Calculated properties

With RPBE on r2SCAN+rVV10 geometries, we obtain for a short-circuited metal-insulator-metal stack (metal: Mo(110), insulator: wurtzite Al0.67Sc0.33N(0001)) (8 cation planes thick, ordered alloy with zigzag chains of the rarer cation, bcc Mo strained to fit the film, abrupt single-domain model, polarized from bottom to top, with one N vacancy in the layer of cation plane 5 from the bottom, one per 83 Å², neutral cell) (remark: not checked against measurements) a vacancy formation energy (relative to N2 at 0 K, uncorrected) of 3.68 eV.

Calculations on a metal with a share of the trapped electrons at an O vacancy (charge 0) in amorphous ternary oxide containing indium and zinc in a mole ratio of 5 to 1 with LAK on r2SCAN geometries (remark: such values missed their lab check, which had only other elements; a learned potential made the glass; most sites may ionize in a larger cell; some sites aren't minima in HSE06; some sites include a lasting rearrangement of the glass) yield a size of the quadrupole coupling C_Q of ¹¹⁵In (mean over the 7 sites where it's bonded to 5 O) of 229 MHz.

With r2SCAN+rVV10, we obtain for the reaction Sn-O + NH3 → Sn-NH2 + H-O of one molecule with one Sn-O bond in a-SnO2 (at the barrier top, for one 2.01 Å bond chosen for a low TS, joining the attacked Sn (6 O neighbours) and the leaving O (3 Sn neighbours, at 132° and 138° to the bond)) (remark: a learned potential made the glass; other bonds change too; the attacked bond doesn't fully break) a Bader charge of the attacked Sn of 2.59 e, a Bader charge of the leaving O of -1.28 e, a Bader charge of the molecule's N of -1.39 e and a Bader charge of the transferred H of 0.61 e.

Calculations on Si-Si bond cleavage in Si(OH)3-Si(SiH3)3 (a cluster model of silicon) by HF in aqueous solution (3 additional explicit water molecules, 1 M etchant, associative mechanism) with ωB97M-V/SMD//B3LYP-D4 (remark: this method missed its lab check; the change with temperature is unreliable) yield a Gibbs energy barrier at 80 °C (largest rise from the reactants or any minimum reached first) of 62.6 kJ/mol and a log10 of the Eyring rate per bond in s⁻¹ (80 °C, 1 mol/L of etchant) of 3.6.